First-principles data

formula & system & method & result \\
\hline
the 180° domain wall on (010) in polar orthorhombic (Pca21) HfO2 & with the tetragonal pattern reversed and the polar layers shifted by half a cell, strained across the polar axis by 0% along a and -3% along b & r2SCAN+rVV10 & mean bond length of Hf (inside a domain) 2.131 Å; mean bond length of Hf (at the wall) 2.132 Å; mean bond length of Hf (at the moving wall's transition state) 2.177 Å \\
the 180° domain wall on (010) in polar orthorhombic (Pca21) Hf0.5Zr0.5O2 & with the tetragonal pattern reversed and the polar layers in register, which is locally Pbca, cations ordered in planes that alternate along c, at -3% biaxial strain across the polar axis & r2SCAN+rVV10 & mean bond length of Hf (inside a domain) 2.118 Å; mean bond length of Zr (inside a domain) 2.134 Å; mean bond length of Hf (at the wall) 2.117 Å; mean bond length of Zr (at the wall) 2.132 Å; mean bond length of Hf (at the moving wall's transition state) 2.156 Å; mean bond length of Zr (at the moving wall's transition state) 2.167 Å \\